Computed values

| Compound | Case | Method | Remark | A_iso(²⁹Si) [MHz] | A_dip(²⁹Si) (A∥ = A_iso + 2A_dip) [MHz] |
|---|---|---|---|---|---|
| Si | Y_{i} center, charge 0, spin 3/2, about Td symmetry, nucleus: Si with 4 Si at 2.30 to 2.35 Å, 4.86 Å from the atom with the most spin, mean of 4 alike | r2SCAN on HSE06 geometries | the ground state is unsure; probably depends on the cell's size; the isotropic part lacks core polarization | -6.09 | 0.15 |